First-principles data

At the PBEsol level, orthorhombic WAl [#74] shows a mean atomic volume of 15.2 Å³ per atom.
According to PBE, orthorhombic NbMoO5 [#38] has a mean atomic volume of 13.8 Å³ per atom.
According to WC, trigonal HfMoCN [#156] (-1.5% (0001) biaxial strain) has a mean atomic volume of 10.6 Å³ per atom.
At the PET-OMat-S (machine-learned potential) level, Co2NiCu2 [P3m1] (-0.75% uniaxial strain along [0001]) shows a mean atomic volume of 11.2 Å³ per atom.